Relaxed structures from a DFT study of these cases:
- PH3 adsorbed on Si0.5Ge0.5(100)-(2×1), with one Cl on each dimer atom
- the reaction Cl* + PH3 → PH2* + HCl on Si0.5Ge0.5(100)-(2×1), with one Cl on each dimer atom
- the reaction PH3 → PH3* (in which the surface's Ge-Cl bond parts) on Si0.5Ge0.5(100)-(2×1), with one Cl on each dimer atom
- the reaction PH3 → PH2* + H* on Si0.5Ge0.5(100)-(2×1), with one Cl on each dimer atom

They can include metastable forms and reference structures, such as a clean host or a free molecule. Learned potentials proposed many of the starting structures, and made any amorphous part.

A slab (Cl8Ge28H19PSi28), relaxed in r2SCAN+rVV10 with the first 32 atoms held:
84
Lattice="11.0667 0 0 0 11.0667 0 0 0 27.5" pbc="T T F"
H 3.596 0.844 6.008
H 9.13 0.837 6.006
H 4.704 1.918 6.013
H 10.255 1.961 6.027
H 0.814 3.578 6.035
H 6.37 3.603 6.013
H 1.926 4.693 6.019
H 7.489 4.716 6.039
H 9.122 6.337 6.039
H 3.593 6.368 6
H 4.722 7.494 6.027
H 10.248 7.492 6.04
H 0.82 9.111 6.042
H 6.348 9.117 6.04
H 1.931 10.231 6.012
H 7.464 10.232 6.009
Ge 2.767 0 6.954
Ge 8.3 0 6.954
Si 0 2.767 6.954
Ge 5.533 2.767 6.954
Ge 2.767 5.533 6.954
Si 8.3 5.533 6.954
Si 0 8.3 6.954
Si 5.533 8.3 6.954
Si 1.383 1.383 8.337
Ge 6.917 1.383 8.337
Si 4.15 4.15 8.337
Ge 9.683 4.15 8.337
Si 1.383 6.917 8.337
Si 6.917 6.917 8.337
Ge 4.15 9.683 8.337
Ge 9.683 9.683 8.337
Si 2.725 2.805 9.667
Si 0.047 5.514 9.697
Ge 5.537 5.533 9.717
Ge 2.753 8.28 9.735
Si 8.258 8.301 9.682
Si 5.546 11.048 9.709
Ge 0.001 0.043 9.757
Ge 8.331 2.743 9.78
Ge 4.114 1.383 10.986
Ge 9.66 6.897 10.987
Si 1.366 4.126 11.12
Si 6.937 4.164 11.061
Si 1.4 9.701 11.059
Si 9.714 1.4 11.215
Ge 4.164 6.923 11.208
Ge 6.904 9.664 11.156
Ge 5.537 2.774 12.366
Si 8.28 5.541 12.374
Ge 11.054 8.321 12.365
Si 2.769 11.056 12.374
Si 0.034 2.766 12.564
Ge 2.729 5.492 12.589
Si 5.537 8.306 12.629
Ge 8.337 11.06 12.613
Si 1.434 1.296 13.821
Si 6.97 6.847 13.847
Si 4.103 9.768 13.845
Ge 6.833 1.415 13.925
Ge 4.219 4.099 13.931
Ge 9.654 4.229 13.86
Ge 1.294 6.963 13.917
Si 9.772 9.628 13.895
Si 5.014 0.446 15.126
Ge 3.269 2.183 15.108
Ge 7.762 3.324 15.129
Si 6.04 5.093 15.121
Si 10.55 6.034 15.148
Ge 8.815 7.778 15.089
Ge 2.247 8.88 15.089
Si 0.48 10.609 15.078
Cl 11.051 0.07 16.993
Cl 5.555 5.617 17.04
Cl 5.497 11.002 17.047
Cl 2.705 2.685 17.136
Cl 11.019 5.529 17.072
Cl 8.257 8.315 17.108
Cl 2.757 8.4 17.138
Cl 8.274 2.845 17.173
H 2.931 5.831 18.699
P 2.549 5.04 19.812
H 3.806 4.386 19.88
H 2.924 6.035 20.752

A slab (Cl8Ge28H19PSi28), relaxed in r2SCAN+rVV10 with the first 32 atoms held:
84
Lattice="11.0667 0 0 0 11.0667 0 0 0 27.5" pbc="T T F"
H 3.596 0.844 6.008
H 9.13 0.837 6.006
H 4.704 1.918 6.013
H 10.255 1.961 6.027
H 0.814 3.578 6.035
H 6.37 3.603 6.013
H 1.926 4.693 6.019
H 7.489 4.716 6.039
H 9.122 6.337 6.039
H 3.593 6.368 6
H 4.722 7.494 6.027
H 10.248 7.492 6.04
H 0.82 9.111 6.042
H 6.348 9.117 6.04
H 1.931 10.231 6.012
H 7.464 10.232 6.009
Ge 2.767 0 6.954
Ge 8.3 0 6.954
Si 0 2.767 6.954
Ge 5.533 2.767 6.954
Ge 2.767 5.533 6.954
Si 8.3 5.533 6.954
Si 0 8.3 6.954
Si 5.533 8.3 6.954
Si 1.383 1.383 8.337
Ge 6.917 1.383 8.337
Si 4.15 4.15 8.337
Ge 9.683 4.15 8.337
Si 1.383 6.917 8.337
Si 6.917 6.917 8.337
Ge 4.15 9.683 8.337
Ge 9.683 9.683 8.337
Si 2.725 2.804 9.668
Si 0.047 5.514 9.697
Ge 5.536 5.533 9.717
Ge 2.753 8.28 9.735
Si 8.258 8.302 9.682
Si 5.546 11.048 9.709
Ge 0.002 0.043 9.757
Ge 8.331 2.743 9.779
Ge 4.114 1.382 10.987
Ge 9.66 6.898 10.986
Si 1.366 4.126 11.12
Si 6.937 4.163 11.06
Si 1.4 9.702 11.059
Si 9.715 1.4 11.215
Ge 4.163 6.922 11.208
Ge 6.904 9.665 11.156
Ge 5.537 2.774 12.367
Si 8.28 5.54 12.372
Ge 11.054 8.321 12.364
Si 2.769 11.056 12.376
Si 0.035 2.766 12.565
Ge 2.728 5.491 12.589
Si 5.536 8.307 12.628
Ge 8.337 11.061 12.612
Si 1.434 1.296 13.825
Si 6.969 6.846 13.843
Si 4.104 9.768 13.847
Ge 6.832 1.415 13.926
Ge 4.218 4.098 13.933
Ge 9.654 4.229 13.86
Ge 1.295 6.964 13.917
Si 9.772 9.628 13.893
Si 5.016 0.444 15.13
Ge 3.271 2.18 15.113
Ge 7.759 3.328 15.126
Si 6.036 5.096 15.121
Si 10.549 6.036 15.146
Ge 8.812 7.779 15.083
Ge 2.248 8.879 15.093
Si 0.48 10.606 15.077
Cl 11.042 0.062 16.993
Cl 5.554 5.627 17.037
Cl 5.51 10.995 17.046
Cl 2.716 2.684 17.141
Cl 11.012 5.541 17.074
Cl 8.242 8.313 17.101
Cl 2.755 8.397 17.139
Cl 8.276 2.855 17.173
H 8.45 0.396 18.86
H 9.431 9.9 19.777
P 8.152 10.509 19.867
H 8.549 0.308 20.92

A slab (Cl8Ge28H19PSi28), relaxed in r2SCAN+rVV10 with the first 32 atoms held:
84
Lattice="11.0667 0 0 0 11.0667 0 0 0 27.5" pbc="T T F"
H 3.596 0.844 6.008
H 9.13 0.837 6.006
H 4.704 1.918 6.013
H 10.255 1.961 6.027
H 0.814 3.578 6.035
H 6.37 3.603 6.013
H 1.926 4.693 6.019
H 7.489 4.716 6.039
H 9.122 6.337 6.039
H 3.593 6.368 6
H 4.722 7.494 6.027
H 10.248 7.492 6.04
H 0.82 9.111 6.042
H 6.348 9.117 6.04
H 1.931 10.231 6.012
H 7.464 10.232 6.009
Ge 2.767 0 6.954
Ge 8.3 0 6.954
Si 0 2.767 6.954
Ge 5.533 2.767 6.954
Ge 2.767 5.533 6.954
Si 8.3 5.533 6.954
Si 0 8.3 6.954
Si 5.533 8.3 6.954
Si 1.383 1.383 8.337
Ge 6.917 1.383 8.337
Si 4.15 4.15 8.337
Ge 9.683 4.15 8.337
Si 1.383 6.917 8.337
Si 6.917 6.917 8.337
Ge 4.15 9.683 8.337
Ge 9.683 9.683 8.337
Si 2.73 2.8 9.669
Si 0.04 5.517 9.7
Ge 5.542 5.53 9.716
Ge 2.756 8.282 9.729
Si 8.262 8.296 9.681
Si 5.542 11.048 9.709
Ge 0.005 0.04 9.758
Ge 8.324 2.752 9.781
Ge 4.105 1.369 10.998
Ge 9.632 6.875 11.002
Si 1.375 4.133 11.111
Si 6.945 4.178 11.077
Ge 6.89 9.646 11.145
Si 1.418 9.708 11.059
Si 9.707 1.4 11.205
Ge 4.185 6.943 11.195
Ge 0.004 8.301 12.333
Ge 5.54 2.769 12.357
Si 8.205 5.597 12.436
Si 2.787 11.032 12.413
Si 0.03 2.774 12.537
Ge 2.76 5.505 12.564
Ge 8.315 11.05 12.589
Si 5.529 8.32 12.653
Si 1.423 1.315 13.792
Ge 9.65 4.237 13.81
Si 9.794 9.637 13.837
Ge 6.826 1.402 13.92
Ge 4.238 4.115 13.916
Ge 1.341 6.978 13.898
Si 4.14 9.771 13.944
Si 6.88 6.921 14.032
Ge 8.902 7.746 14.997
Si 0.475 10.621 15.032
Ge 3.232 2.231 15.075
Ge 7.808 3.289 15.098
Si 10.606 6.01 15.094
Ge 2.235 8.901 15.114
Si 4.986 0.524 15.167
Si 6.068 5.017 15.171
Cl 5.806 8.365 15.926
Cl 10.932 0.032 16.953
Cl 2.569 2.75 17.076
Cl 8.39 2.789 17.134
Cl 10.969 5.555 17.075
Cl 5.412 0.346 17.173
Cl 5.596 5.231 17.164
Cl 2.494 8.435 17.218
P 8.513 8.322 17.254
H 7.935 9.576 17.493
H 7.727 7.397 17.954
H 9.718 8.357 17.983

A slab (Cl8Ge28H19PSi28), relaxed in r2SCAN+rVV10 with the first 32 atoms held:
84
Lattice="11.0667 0 0 0 11.0667 0 0 0 27.5" pbc="T T F"
H 3.596 0.844 6.008
H 9.13 0.837 6.006
H 4.704 1.918 6.013
H 10.255 1.961 6.027
H 0.814 3.578 6.035
H 6.37 3.603 6.013
H 1.926 4.693 6.019
H 7.489 4.716 6.039
H 9.122 6.337 6.039
H 3.593 6.368 6
H 4.722 7.494 6.027
H 10.248 7.492 6.04
H 0.82 9.111 6.042
H 6.348 9.117 6.04
H 1.931 10.231 6.012
H 7.464 10.232 6.009
Ge 2.767 0 6.954
Ge 8.3 0 6.954
Si 0 2.767 6.954
Ge 5.533 2.767 6.954
Ge 2.767 5.533 6.954
Si 8.3 5.533 6.954
Si 0 8.3 6.954
Si 5.533 8.3 6.954
Si 1.383 1.383 8.337
Ge 6.917 1.383 8.337
Si 4.15 4.15 8.337
Ge 9.683 4.15 8.337
Si 1.383 6.917 8.337
Si 6.917 6.917 8.337
Ge 4.15 9.683 8.337
Ge 9.683 9.683 8.337
Si 2.725 2.805 9.668
Si 0.047 5.514 9.697
Ge 5.536 5.533 9.717
Ge 2.753 8.28 9.735
Si 8.259 8.301 9.682
Si 5.546 11.048 9.709
Ge 0.001 0.043 9.757
Ge 8.331 2.743 9.779
Ge 4.114 1.383 10.986
Ge 9.66 6.898 10.987
Si 1.366 4.126 11.12
Si 6.937 4.164 11.061
Si 1.4 9.701 11.059
Si 9.715 1.4 11.215
Ge 4.163 6.922 11.208
Ge 6.904 9.665 11.156
Ge 5.537 2.774 12.367
Si 8.28 5.541 12.374
Ge 11.054 8.321 12.366
Si 2.769 11.056 12.375
Si 0.034 2.766 12.565
Ge 2.729 5.491 12.59
Si 5.537 8.306 12.629
Ge 8.338 11.06 12.612
Si 1.434 1.296 13.823
Si 6.969 6.846 13.846
Si 4.103 9.768 13.845
Ge 6.833 1.415 13.925
Ge 4.219 4.098 13.932
Ge 9.653 4.228 13.861
Ge 1.295 6.964 13.919
Si 9.773 9.629 13.895
Si 5.016 0.444 15.126
Ge 3.271 2.181 15.109
Ge 7.76 3.324 15.13
Si 6.038 5.094 15.122
Si 10.547 6.036 15.145
Ge 8.812 7.78 15.088
Ge 2.248 8.88 15.093
Si 0.48 10.608 15.079
Cl 11.051 0.07 16.994
Cl 5.559 5.632 17.038
Cl 5.498 10.998 17.046
Cl 2.724 2.689 17.14
Cl 11.003 5.537 17.076
Cl 8.259 8.315 17.109
Cl 2.762 8.393 17.136
Cl 8.271 2.844 17.175
H 2.567 5.429 18.56
P 3.17 5.758 19.799
H 3.428 4.398 20.116
H 1.93 5.761 20.489

A slab (Cl8Ge28H19PSi28), relaxed in r2SCAN+rVV10 with the first 32 atoms held:
84
Lattice="11.0667 0 0 0 11.0667 0 0 0 27.5" pbc="T T F"
H 3.596 0.844 6.008
H 9.13 0.837 6.006
H 4.704 1.918 6.013
H 10.255 1.961 6.027
H 0.814 3.578 6.035
H 6.37 3.603 6.013
H 1.926 4.693 6.019
H 7.489 4.716 6.039
H 9.122 6.337 6.039
H 3.593 6.368 6
H 4.722 7.494 6.027
H 10.248 7.492 6.04
H 0.82 9.111 6.042
H 6.348 9.117 6.04
H 1.931 10.231 6.012
H 7.464 10.232 6.009
Ge 2.767 0 6.954
Ge 8.3 0 6.954
Si 0 2.767 6.954
Ge 5.533 2.767 6.954
Ge 2.767 5.533 6.954
Si 8.3 5.533 6.954
Si 0 8.3 6.954
Si 5.533 8.3 6.954
Si 1.383 1.383 8.337
Ge 6.917 1.383 8.337
Si 4.15 4.15 8.337
Ge 9.683 4.15 8.337
Si 1.383 6.917 8.337
Si 6.917 6.917 8.337
Ge 4.15 9.683 8.337
Ge 9.683 9.683 8.337
Si 2.729 2.799 9.668
Si 0.044 5.511 9.698
Ge 5.535 5.531 9.713
Ge 2.743 8.293 9.739
Si 8.262 8.301 9.678
Si 5.535 11.054 9.716
Ge 0.011 0.037 9.756
Ge 8.34 2.741 9.774
Ge 4.074 1.355 11.009
Si 6.947 4.165 11.048
Ge 9.655 6.893 10.988
Si 1.354 4.105 11.114
Si 1.414 9.723 11.086
Ge 6.913 9.671 11.147
Si 9.742 1.414 11.206
Ge 4.155 6.922 11.196
Ge 5.555 2.748 12.327
Si 8.271 5.542 12.38
Ge 11.059 8.317 12.356
Si 2.667 0.069 12.467
Si 0.031 2.775 12.596
Ge 2.709 5.482 12.566
Si 5.527 8.319 12.601
Ge 8.376 11.065 12.587
Si 6.953 6.872 13.818
Si 4.095 9.783 13.79
Ge 6.886 1.425 13.895
Ge 4.252 4.109 13.867
Ge 9.662 4.255 13.891
Ge 1.292 6.949 13.912
Si 9.799 9.641 13.886
Si 1.321 1.417 14.102
Ge 3.394 2.147 15.027
Si 5.089 0.413 15.067
Ge 7.758 3.346 15.128
Si 6.04 5.103 15.076
Ge 8.782 7.819 15.051
Ge 2.3 8.84 15.06
Si 0.516 10.524 15.145
Si 10.52 6.096 15.164
Cl 0.356 2.767 15.937
Cl 5.453 5.566 17.005
Cl 5.487 11.007 17.039
Cl 2.878 8.319 17.093
Cl 8.123 8.339 17.054
Cl 0.023 10.688 17.141
Cl 8.071 2.874 17.223
Cl 10.916 5.849 17.166
P 3.066 2.7 17.304
H 2.489 3.951 17.555
H 2.288 1.779 18.02
H 4.28 2.736 18.017

A slab (Cl7Ge28H18PSi28), relaxed in r2SCAN+rVV10 with the first 32 atoms held:
82
Lattice="11.0667 0 0 0 11.0667 0 0 0 27.5" pbc="T T F"
H 3.596 0.844 6.008
H 9.13 0.837 6.005
H 4.705 1.918 6.013
H 10.255 1.961 6.027
H 0.814 3.578 6.035
H 6.37 3.603 6.013
H 1.926 4.693 6.019
H 7.489 4.716 6.039
H 9.122 6.337 6.039
H 3.593 6.367 6
H 4.722 7.495 6.027
H 10.248 7.492 6.04
H 0.82 9.111 6.042
H 6.348 9.117 6.04
H 1.931 10.231 6.012
H 7.464 10.232 6.009
Ge 2.767 0 6.954
Ge 8.3 0 6.954
Si 0 2.767 6.954
Ge 5.533 2.767 6.954
Ge 2.767 5.533 6.954
Si 8.3 5.533 6.954
Si 0 8.3 6.954
Si 5.533 8.3 6.954
Si 1.383 1.383 8.337
Ge 6.917 1.383 8.337
Si 4.15 4.15 8.337
Ge 9.683 4.15 8.337
Si 1.383 6.917 8.337
Si 6.917 6.917 8.337
Ge 4.15 9.683 8.337
Ge 9.683 9.683 8.337
Si 2.725 2.804 9.667
Si 0.047 5.513 9.699
Ge 5.536 5.533 9.717
Ge 2.751 8.283 9.734
Si 8.26 8.301 9.681
Si 5.548 11.048 9.711
Ge 0.001 0.044 9.758
Ge 8.332 2.743 9.779
Ge 4.113 1.381 10.986
Ge 9.66 6.898 10.988
Si 1.363 4.12 11.121
Si 6.938 4.163 11.059
Si 1.399 9.701 11.061
Si 9.714 1.401 11.217
Ge 4.163 6.926 11.205
Ge 6.912 9.667 11.157
Ge 5.537 2.774 12.363
Si 8.281 5.539 12.373
Ge 11.048 8.325 12.368
Si 2.767 11.058 12.375
Si 0.034 2.759 12.572
Ge 2.725 5.493 12.58
Si 5.539 8.311 12.622
Ge 8.345 11.06 12.621
Si 1.424 1.277 13.833
Si 6.969 6.852 13.839
Si 4.106 9.77 13.841
Ge 6.832 1.417 13.926
Ge 4.218 4.105 13.921
Ge 9.652 4.227 13.865
Ge 1.293 6.961 13.91
Si 9.797 9.646 13.911
Si 5.009 0.452 15.123
Ge 3.263 2.189 15.09
Ge 7.75 3.333 15.128
Si 6.033 5.103 15.114
Si 10.545 6.04 15.143
Ge 8.813 7.79 15.072
Ge 2.248 8.877 15.074
Si 0.49 10.611 15.144
Cl 5.547 5.626 17.033
Cl 2.684 2.704 17.119
Cl 10.999 5.557 17.08
Cl 2.794 8.349 17.109
Cl 8.229 8.32 17.096
Cl 5.475 11.018 17.053
Cl 8.225 2.878 17.187
P 11.003 0.121 17.254
H 10.739 9.834 17.601
H 1.286 0.066 17.694

A slab (Cl8Ge28H19PSi28), relaxed in r2SCAN+rVV10 with the first 32 atoms held:
84
Lattice="11.0667 0 0 0 11.0667 0 0 0 27.5" pbc="T T F"
H 3.596 0.844 6.008
H 9.13 0.837 6.005
H 4.704 1.918 6.013
H 10.255 1.961 6.027
H 0.814 3.578 6.035
H 6.37 3.603 6.013
H 1.926 4.693 6.019
H 7.489 4.716 6.039
H 9.122 6.337 6.039
H 3.593 6.368 6
H 4.722 7.494 6.027
H 10.248 7.492 6.04
H 0.82 9.111 6.042
H 6.348 9.117 6.04
H 1.931 10.231 6.012
H 7.464 10.232 6.009
Ge 2.767 0 6.954
Ge 8.3 0 6.954
Si 0 2.767 6.954
Ge 5.533 2.767 6.954
Ge 2.767 5.533 6.954
Si 8.3 5.533 6.954
Si 0 8.3 6.954
Si 5.533 8.3 6.954
Si 1.383 1.383 8.337
Ge 6.917 1.383 8.337
Si 4.15 4.15 8.337
Ge 9.683 4.15 8.337
Si 1.383 6.917 8.337
Si 6.917 6.917 8.337
Ge 4.15 9.683 8.337
Ge 9.683 9.683 8.337
Si 2.741 2.806 9.664
Si 0.04 5.522 9.692
Ge 5.534 5.536 9.726
Ge 2.757 8.277 9.74
Si 8.257 8.289 9.679
Si 5.537 11.056 9.712
Ge 0.005 0.04 9.753
Ge 8.328 2.743 9.777
Ge 4.133 1.409 11.015
Ge 9.648 6.887 11.004
Si 1.394 4.155 11.086
Si 6.939 4.162 11.067
Ge 6.867 9.626 11.128
Si 1.404 9.703 11.059
Si 9.713 1.398 11.201
Ge 4.163 6.924 11.227
Ge 5.552 2.814 12.426
Si 8.272 5.517 12.403
Ge 11.054 8.317 12.362
Si 2.779 11.062 12.372
Si 0.083 2.782 12.489
Ge 8.31 11.011 12.534
Ge 2.726 5.501 12.614
Si 5.533 8.292 12.669
Si 1.437 1.33 13.777
Ge 9.767 4.238 13.799
Si 9.73 9.624 13.847
Ge 6.826 1.316 13.877
Si 6.966 6.803 13.893
Ge 1.301 7.004 13.949
Si 4.064 9.765 13.878
Ge 4.224 4.14 13.995
Ge 8.118 2.986 15.042
Si 0.378 10.7 14.996
Si 4.991 0.443 15.137
Ge 3.253 2.195 15.111
Ge 8.808 7.781 15.087
Ge 2.121 9.006 15.108
H 7.038 4.112 15.171
Si 10.561 6.052 15.155
Si 5.612 5.539 15.39
Cl 4.439 7.175 15.977
Cl 10.92 0.162 16.896
Cl 2.654 2.646 17.145
Cl 8.654 2.556 17.081
Cl 11.002 5.525 17.08
Cl 8.236 8.315 17.106
Cl 5.495 11.03 17.063
H 5.895 3.486 17.273
Cl 2.258 8.866 17.278
P 6.104 4.871 17.501
H 4.761 5.105 17.895

A slab (Cl7Ge28H18PSi28), relaxed in r2SCAN+rVV10 with the first 32 atoms held:
82
Lattice="11.0667 0 0 0 11.0667 0 0 0 27.5" pbc="T T F"
H 3.596 0.844 6.008
H 9.13 0.837 6.005
H 4.705 1.918 6.013
H 10.255 1.961 6.027
H 0.814 3.578 6.035
H 6.37 3.603 6.013
H 1.926 4.693 6.019
H 7.489 4.716 6.039
H 9.122 6.337 6.039
H 3.593 6.367 6
H 4.722 7.495 6.027
H 10.248 7.492 6.04
H 0.82 9.111 6.042
H 6.348 9.117 6.04
H 1.931 10.231 6.012
H 7.464 10.232 6.009
Ge 2.767 0 6.954
Ge 8.3 0 6.954
Si 0 2.767 6.954
Ge 5.533 2.767 6.954
Ge 2.767 5.533 6.954
Si 8.3 5.533 6.954
Si 0 8.3 6.954
Si 5.533 8.3 6.954
Si 1.383 1.383 8.337
Ge 6.917 1.383 8.337
Si 4.15 4.15 8.337
Ge 9.683 4.15 8.337
Si 1.383 6.917 8.337
Si 6.917 6.917 8.337
Ge 4.15 9.683 8.337
Ge 9.683 9.683 8.337
Si 2.724 2.805 9.67
Si 0.047 5.514 9.697
Ge 5.537 5.532 9.715
Ge 2.753 8.281 9.735
Si 8.259 8.303 9.684
Si 5.546 11.048 9.709
Ge 0.001 0.044 9.756
Ge 8.332 2.743 9.78
Ge 4.116 1.383 10.986
Ge 9.659 6.895 10.987
Si 1.36 4.124 11.122
Si 6.936 4.163 11.06
Si 1.4 9.702 11.058
Si 9.716 1.399 11.217
Ge 4.165 6.922 11.205
Ge 6.907 9.671 11.159
Ge 5.541 2.771 12.366
Si 8.281 5.537 12.373
Ge 11.053 8.321 12.363
Si 2.769 11.057 12.373
Ge 8.335 0.003 12.622
Si 0.026 2.767 12.573
Ge 2.731 5.489 12.583
Si 5.541 8.306 12.624
Si 1.434 1.296 13.824
Si 6.971 6.844 13.841
Si 4.109 9.767 13.839
Ge 6.853 1.452 13.94
Ge 4.222 4.098 13.924
Ge 9.623 4.213 13.872
Ge 1.3 6.962 13.91
Si 9.773 9.629 13.895
Si 5.029 0.45 15.106
Ge 3.276 2.18 15.103
Si 6.05 5.081 15.105
Si 10.551 6.025 15.124
Ge 8.818 7.773 15.082
Ge 2.255 8.876 15.086
Si 0.488 10.601 15.073
Ge 7.772 3.324 15.226
Cl 0.006 0.048 16.999
Cl 5.514 5.659 17.006
Cl 5.514 10.99 17.032
Cl 2.746 2.674 17.146
Cl 11.018 5.51 17.057
Cl 8.275 8.286 17.117
Cl 2.752 8.397 17.137
P 8.316 2.79 17.427
H 6.946 2.618 17.767
H 8.316 4.156 17.822
